Crystal; Space group; Case; Functional; Remark; b(⁹¹Zr) (axial hf coupling, A∥ = a + 2b) [MHz]
monoclinic ZrO2; P21/c; Ge on Zr's site next to Ge on Zr's site, charge +1, spin 1/2, about Ci symmetry, nucleus: Zr with 7 O at 2.03 to 2.44 Å, 3.92 Å from the atom with the most spin, mean of 2 alike; r²SCAN on HSE06 geometries; "the isotropic part lacks core polarization; in a test radical the isotropic part was over 25% off the all-electron value"; -0.38